Si: silicon with 1 Cu and 2 H added, and 1 Si removed, in charge state −1, structure 0f42e2 by PBEsol => E_rel (start = 0) -0.49 eV